Q: What does r²SCAN give for the (10-13) face of Ni3Ga2Al (space group P6/mmm, no. 191) (spin-restricted)?
A: The specific surface energy is 1.8 J m⁻².

Task: estimate the r²SCAN result for Lu2OF4 (space group P42/m).
Answer: net spin moment 0.0 μ_B/atom